DFT results

| formula | space group | case | functional | remark | result |
|---|---|---|---|---|---|
| tetragonal Rb₂Na₂SeTe | P4mm | - | DFT-LDA | - | bulk modulus 23 GPa |
| tetragonal MgHgZn₂S₄ | P-4m2 | - | PET-OMAD-S+D3(BJ) (machine-learned potential) | without LO-TO splitting | top optical phonon 395 cm-1 |
| tetragonal hafnium zirconate | P-42₁m | on the lattice of HfTiO4 | HSE06 hybrid DFT | - | calculated band gap 5.71 eV |
| hexagonal Ta₂W₃N₅ | P-6m2 | - | r2SCAN meta-GGA | doubtful | resistivity from phonons at 300 K (in the basal plane) 57.34 μΩ cm; resistivity from phonons at 300 K (along c) 66.87 μΩ cm; electron-phonon coupling constant λ 1.748; electrons' mean free path at 300 K 1.950 nm |
| tetragonal Sr₂PdAgN | P4/mmm | - | HSE03 | - | lowest optical phonon at the zone centre (negative if imaginary) 38.28 cm⁻¹ |
| rock-salt lanthanum monoxide | - | +3% biaxial strain in the (001) plane, other dimensions held | HISS+SOC | - | density of states within about 0.2 eV of the Fermi level 0.421 states/eV per atom; mean Fermi velocity 8.736 10⁵ m/s |
| monoclinic CdY₄Se₇ | Cm | - | r2SCAN meta-GGA | - | mean electron mass 0.64 m_e |
| orthorhombic B₃N₂P | Imm2 | -1% biaxial strain in the (100) plane | HSE12s | - | calculated band gap 1.70 eV |